Crystal; Symmetry; System; Functional; Remark; Q_Bader(F), q = +2 [e]; Q_Bader(F), q = 0 [e]; Q_Bader(F), q = -2 [e]
GaAlSb2; P-4m2; F on Sb's site, an ordered alloy; r2SCAN+rVV10; this charge state isn't settled; -0.98; -1.01; -1.00